Calculated properties

With LAK, we obtain for InGaAl4N6 (indium gallium aluminum nitride) (Cm) (remark: doubtful: it includes the strain energy of another functional's geometry) an alloy formation enthalpy from the Cm parent compounds GaAl2N3 and InAl2N3 of 16.74 meV atom⁻¹.